Calculations on the reaction [C5H7O2]* + Hf(NMe2)4 → NMe2* + [C5H7O2]Hf(NMe2)3* (Hf(NMe2)4 = tetrakis(dimethylamido)hafnium) at a full inhibitor layer of acetylacetone (enol) (bound by Hacac → C5H7O2* + ½ H2; 3.3 per nm²) on bare Mo(110) slab (1.54 nm² cell, gas at 10 Pa) with transition-state theory on rev-vdW-DF2//r²SCAN+rVV10 (remark: not checked against measurements; a higher saddle may lie on the way; an unconfirmed saddle; with estimated vibrations) yield a lg(k/s⁻¹) for the reaction starting from the adsorbed state, 250 °C of -19.2.
With HISS, we obtain for interstitial H in amorphous In-Ga-Zn oxide (In:Ga:Zn = 10:1:1) (177-atom sample no. 6, Fermi level at the conduction band minimum, against ½H2) (remark: a learned potential made the glass; not checked against measurements; includes a lasting rearrangement of the glass) a ΔE_f of OH adjacent to two trapped electrons at its lowest-energy site (q = -1) of 1.32 eV.
With r2SCAN meta-GGA, we obtain for an In atom (bonded to 6 O at 2.04 to 2.41 Å) (the higher in coupling of 2 such) in a-InGaZnO (In:Ga:Zn = 5:1:3) (defect-free, quenched sample 4) (remark: such values missed their lab check, which had only other elements; a learned potential made the glass) a ¹¹⁵In quadrupolar coupling constant C_Q of 192 MHz and an EFG asymmetry parameter η of 0.83.
With r²SCAN+rVV10, we obtain for a surface Ge atom (bonded to 3 Ge, and to Si of the adsorbate; 0.4 Å below the adsorbate-free surface's top heavy atom; one of 2 alike) beside reacted Si2H6 (split into 2 × SiH3 (on Ge)) on bare (100)-oriented germanium surface with asymmetric dimers in a primitive (2×2) pattern (coverage 0.78 per nm²) (remark: other products may be lower) a smallest bond length d(Ge–Ge) of 2.46 Å, a largest bond length d(Ge–Ge) of 2.51 Å and a Ge–Si(ads) bond length of 2.38 Å.
With r²SCAN+rVV10, we obtain for Co5 cluster adsorbed on clean NiAl(110) (lowest form found, unreacted with the surface) (remark: this method missed its lab check) a binding energy per atom relative to isolated adatoms (positive = bound) of 0.25 eV, an E_detach (one atom to an isolated adatom) of 0.39 eV, an E_b/n relative to isolated gas-phase atoms (positive = bound) of 3.89 eV and an energy required to break up into separate 3- and 2-atom clusters on the surface of 0.87 eV.
With PBEsol (partly with r²SCAN force constants) + T-matrix and Boltzmann transport, we obtain for B_i in wurtzite aluminium nitride [P63mc] (charge +1, no free-carrier scattering, 1e20 defects/cm³) (remark: the same calculation in r2SCAN missed its lab check on dopants that give free carriers; the defect's scattering is probably a little low) a mean defect-induced phonon scattering rate at 2 THz of 0.80 ns⁻¹, a mean defect-induced phonon scattering rate at 3 THz of 5.9 ns⁻¹, a mean defect-induced phonon scattering rate at 4 THz of 40 ns⁻¹, a mean defect-induced phonon scattering rate at 6 THz of 220 ns⁻¹, a mean defect-induced phonon scattering rate at 8 THz of 130 ns⁻¹ and a mean defect-induced phonon scattering rate at 12 THz of 130 ns⁻¹.
Calculations on β-Ga2O3 (C2/m) with Ce on 8.33% of the Ga sites (3.2×10²¹ cm⁻³) (periodic array of neutral dopants, site beside 6 O, at the undoped r2SCAN lattice, no spin-orbit coupling) with r2SCAN meta-GGA (remark: not checked against measurements; dopant states pin the Fermi level, so the carrier count is an estimate) yield a mean energy of the minority-spin Ce f level in the conduction band (above the valence band edge) of 5.88 eV, a bottom of the minority-spin Ce f level in the conduction band (above the valence band edge) of 5.45 eV, a top of the minority-spin Ce f level in the conduction band (above the valence band edge) of 6.85 eV, a filling of the minority-spin Ce f level in the conduction band of 0.0 % and a share on Ce of the minority-spin Ce f level in the conduction band of 86 %.
With HSE06 hybrid DFT, we obtain for I_S in molybdenite (molybdenum(IV) sulfide) [P63/mmc] (with the pure elements as reservoirs) (remark: not checked against measurements) a formation energy for E_F in the middle of the band gap of 2.33 eV, a lowest-formation-energy charge state at midgap of 1 e, a formation energy E_f of the defect with charge +1 for a Fermi level at the top of the valence band of 1.60 eV, a formation energy E_f of the defect with charge 0 for a Fermi level at the top of the valence band of 2.54 eV and a formation energy E_f of the defect with charge -1 for a Fermi level at the top of the valence band of 3.93 eV.
With ωB97M-V//ωB97X-D3(BJ), we obtain for the gas-phase ion-pair formation e⁻ + SnH2(vinyl) → SnH(vinyl)⁺ (rearranged) + H⁻ + e⁻ (remark: not checked against measurements) a 0 K thermochemical limit for the reaction of 7.76 eV.
Calculations on the CH3C(CH)N adsorbate on the Co/Si-terminated CoSi(100) facet with optB88-vdW//rev-vdW-DF2 (remark: the same calculation in rev-vdW-DF2 missed its lab check) yield an E_f [CH4(g)/NH3(g)/H2(g) reference] of 2.82 eV.
Calculations on an unsupported 6-cation-layer HfO2 (110) slab cleaved from the tetragonal P42/nmc phase (indexed on a 3.6 × 3.6 × 5.2 Å cell, with 2 HCl taken up on each face per 26 Å² cell) with r²SCAN+rVV10 (remark: not checked against measurements; it may have no barrier to the lower form; the bare film was held to its symmetry; sensitive to the arrangement of H; only metastable) yield an IE shift vs. bare film (from bulk E_v, avg. of both faces) of 0.61 eV.
Calculations on gaseous InCl3(PH3) (name: trichloro(phosphine)indium) with ωB97M-V without VV10//ωB97X-D3(BJ) yield a dipole moment of 5.90 D.
With r²SCAN+rVV10 with HSE06 band edges, we obtain for La_W in tungstenite (tungsten disulphide) [P63/mmc] (remark: the carriers may be the host's own; not converged with the cell's size; this method missed its lab check on levels) a zero-phonon transition energy for electron capture by the q = 0 defect of 1.17 eV, a lattice relaxation energy for electron capture by the 0 charge state of 0.03 eV and a photoluminescence linewidth at 300 K for recombination of a conduction-band electron with the defect in charge state 0 of 0.10 eV.
With detailed balance with unit sticking on r²SCAN+rVV10//rev-vdW-DF2, we obtain for adsorbed ZnF2 on Ru(0001) (remark: the same calculation in rev-vdW-DF2 missed its lab check on binding energies) a log10(k_d/s⁻¹) for desorption at 200 °C of -8.3, a log10(k_d/s⁻¹) for desorption at 300 °C of -4.1 and a log10(k_d/s⁻¹) for desorption at 400 °C of -1.3.
With r2SCAN meta-GGA, we obtain for 1L-Ga2Se3 (α-In2Se3 type) (at -1% biaxial strain, uniform polarization reversal at fixed lattice) (remark: not checked against measurements) a switching barrier of 42.36 meV per 5-atom cell.
With transition-state theory on r²SCAN+rVV10, we obtain for one N2 molecule in SiO2 (amorphous, Si:OH = 6:1, model formula Si36O75H6) (at one cell's bottleneck, in a ring of 10 Si and 10 O atoms, centred 2.31 Å from the nearest atom of the undisturbed glass, closest contact N to O 2.62 Å) (remark: not checked against measurements; the glass is a bond-switching model; the top is approximate, as no saddle converged; uncertain by an order of magnitude or more; a real film may be far more permeable) a log10 of that cell's dilute-gas permeability in mol/(m s Pa) at 25 °C of -22.0, a log10 of that cell's dilute-gas permeability in mol/(m s Pa) at 200 °C of -19.3 and a log10 of that cell's dilute-gas permeability in mol/(m s Pa) at 400 °C of -17.9.
Calculations on GaAs [F-43m] (under a constant hydrostatic tension of 2 GPa, in tension along [100], other stresses relaxed, stress and strain counted from the hydrostatic state) with r2SCAN meta-GGA yield a transverse strain ε_⊥ orthogonal to [010] and the load under an applied tensile strain of 1% of -0.3 %, a transverse strain ε_⊥ orthogonal to [010] and the load under an applied tensile strain of 2.5% of -0.7 %, a transverse strain ε_⊥ orthogonal to [010] and the load under an applied tensile strain of 5% of -1.2 %, a transverse strain ε_⊥ orthogonal to [010] and the load under an applied tensile strain of 7.5% of -1.7 %, a transverse strain ε_⊥ orthogonal to [010] and the load under an applied tensile strain of 10% of -2.1 % and a transverse strain ε_⊥ orthogonal to [010] and the load under an applied tensile strain of 12.5% of -2.5 %.
With HSE06 hybrid DFT, we obtain for a near-interface Si dangling bond with two C and one N back-bonds at nitrided SiO2 on 4H-SiC(11-20) (distance 0.7 Å from interface 2 into 4H-SiC) (remark: one site in one model; this method failed its lab check) a trap energy E_T − E_V for the +1/0 transition, with E_V of 4H-SiC of 1.41 eV and a trap energy E_T − E_V for the 0/-1 transition, with E_V of 4H-SiC of 2.77 eV.
With GGA-PBEsol, we obtain for monoclinic HfO2 (P21/c) alloyed with Sn at 37.5% of the metal sites (stress-free, one quasi-random Hf20Sn12O64 cell) (remark: not checked against measurements; the monoclinic phase is strongly distorted) a mean high-frequency relative permittivity of 4.90.
With LDA on r²SCAN+rVV10 geometries, we obtain for a freestanding 3-cation-layer (010) slab cleaved from bulk C2/m β-Ga2O3 (indexed on a 12.2 × 3.0 × 5.8 Å cell, bare) (remark: not checked against measurements; the film left that phase as it relaxed, and what it became depends on the search) a surface excess energy per unit area relative to the parent crystal, averaged over both sides of 1.248 J/m^2, an energy relative to the bulk β (C2/m) phase of 897.5 meV per cation and an absolute vacuum-level difference between the two surfaces of 0.00 eV.
With GGA-PBEsol, we obtain for polar orthorhombic (Pca21) HfO2 with Sc on 18.8% of the cation sites and compensating vacancies on 4.69% of the O sites (stress-free, one quasi-random Hf26Sc6O61 cell, uniform polarization reversal with the polar and spacer layers swapping roles) (remark: not checked against measurements; the polar phase is strongly distorted; a more distorted form of the stress-free polar phase is lower) a switching barrier E_b of 47.0 meV per formula unit, an energy offset of the reversed-polarization state from the starting state, without dopant migration of 46.0 meV per formula unit and a P_s along c (ΔP/2) of 38.2 μC/cm².
Calculations on rock salt-type AlN:Mg,Ta (4.17% Mg, 2.08% Ta, relative to all cations) (stress-free, one quasi-random Al45Mg2TaN48 cell) with GGA-PBEsol (remark: not checked against measurements) yield a unit-cell dimension a of 4.069 Å.
With RPBE + defect scattering theory, we obtain for W_Si in orthorhombic rhodium monosilicide (RhSi) [Pnma] (remark: not checked against measurements; only the initial slope, as a whole at.% may add far less; may not be converged with the cell's size) a direction-averaged residual resistivity per atomic percent in the dilute limit of 161 μΩ cm per at.%.
With transition-state theory on optB88-vdW//r²SCAN+rVV10, we obtain for H2O adsorbed on a full inhibitor layer of 3-hexyne (bound by hexyne + H* → C6H11*; 2.7 per nm²) on a-TiO2 slab with 4.1 surface OH per nm² (1.46 nm² cell, gas at 10 Pa) (remark: r2SCAN+rVV10 missed its lab check on layers' densities and losses; one patch of a glass that a learned potential made) a log₁₀ of the equilibrium fractional surface coverage of the undissociated molecule at 250 °C, reactions excluded of -4.9.
Calculations on an O atom (bonded to 2 Ga and 2 Zn; 3.65 Å from the defect) at interstitial H (charge -1; as H on metal; nearest metals Zn at 1.6 Å, Ga at 2.4 Å, Zn at 2.8 Å, Zn at 2.9 Å and Zn at 3.0 Å) in a-InGaZnO (In:Ga:Zn = 1:3:6) with LAK on r²SCAN geometries (remark: such values missed their lab check; a learned potential made the glass; usually not the lowest form at this charge) yield a nuclear quadrupole coupling constant C_Q of ¹⁷O of 4.08 MHz.
With HISS + one-dimensional multiphonon theory with HSE06 coupling, we obtain for Mg on Si's site in α-quartz SiO2 [P3221] (net spin 0 μB at charge 0 and 1 μB at charge -1) (remark: it has rearranged away from the named sites; a lower electronic state was found; one vibration describes it poorly; near or past the s-wave limit, so it only shows fast capture; such values missed their lab check badly, and real capture can be far faster) a σ_p (direct multiphonon, 300 K, q = -1) of 2e-16 cm².
With one-shot HSE06 on r²SCAN+rVV10 orbitals and geometries, we obtain for a free-standing (-111) slab of monoclinic (P21/c) HfO2 with 6 cation layers (bare, doped with 2 Al for Hf and 1 O vacancy per 44 Å² cell, dopants in the second cation layer) (remark: not checked against measurements; the k-mesh can miss a band edge) an IP (surface near the dopants) of 7.32 eV, an ionization energy (IE) on the side opposite the dopants of 7.59 eV, an electron affinity of the surface near the dopants of 1.79 eV, a surface electron affinity on the side of the slab furthest from the dopant atoms of 2.06 eV and a theoretical bandgap (counting any surface states) of 5.53 eV.
Calculations on Cr_Ga in monoclinic indium gallium zinc oxide (InGaZnO4) [P2/m] (Ga and Zn ordered in rows, charge +1, spin 1, about Cs symmetry, nucleus: O with 1 Cr at 1.75 Å and 2 Zn at 2.04 Å, 1.75 Å from the atom with the most spin) with PBEsol on HSE06 geometries yield an isotropic ¹⁷O hyperfine constant A_iso of 1.49 MHz, a ¹⁷O dipolar hyperfine coupling T (A∥ = a_iso + 2T) of -6.66 MHz, a ¹⁷O nuclear quadrupole coupling e²Qq/h of 5.02 MHz and a site spin magnetisation (Voronoi-cell integration) of 0.024 electrons.
With DD-RSH-CAM, we obtain for W_Ge in alpha-germanium monoselenide (remark: this charge state isn't settled) a r_min(W–Ge), charge state q = -2 of 2.48 Å and a W off-site displacement, q = -2 of 0.91 Å.
With transition-state theory on rev-vdW-DF2//r²SCAN+rVV10, we obtain for the reaction WOCl4 → WOCl3* + Cl* at a full inhibitor layer of butanethiol (bound by BuSH → C4H9* + S* + ½ H2; 2.7 per nm²), less one molecule per cell, on bare W(110) (1.48 nm² cell, gas at 10 Pa) (remark: not checked against measurements; an unconfirmed saddle; with estimated vibrations) a lg(k/s⁻¹) for the reaction starting from the adsorbed state, 400 °C of 12.4.
With transition-state theory on rev-vdW-DF2//r²SCAN+rVV10, we obtain for HfCl4 adsorbed on a full inhibitor layer of butanethiol (bound by BuSH → C4H9S* + ½ H2; 6.1 per nm²), less one molecule per cell, on bare Cu(111) slab (1.48 nm² cell) (remark: not checked against measurements; with estimated vibrations) a log10 of the rate constant for non-dissociative desorption in s⁻¹ at 150 °C of 12.4.
With r²SCAN+rVV10, we obtain for tetragonal Hf0.5Zr0.5O2 (P42/nmc) whose cation sites are 3.12% Gd and 3.12% Ga and whose O sites are 1.56% vacant for charge compensation (stress-free, one quasi-random Hf15Zr15GdGaO63 cell) an ECN of Ga of 4.0, a mean bond distance of Ga to its bonded neighbours of 1.876 Å, an ECN of O of 3.2 and a mean bond distance of O to its bonded neighbours of 2.133 Å.